* TiNb14Al [P4/mmm], neutral Ti-on-Nb antisite (site 2 of 5), 32-atom cell, from the pure elements: PBEsol ΔEf 0.06 eV
* InGaB2N4 [I-42m], neutral B vacancy, 32-atom cell, from the pure elements: OFR2 (remark: doubtful: it includes the strain energy of another functional's geometry) ΔEf 5.90 eV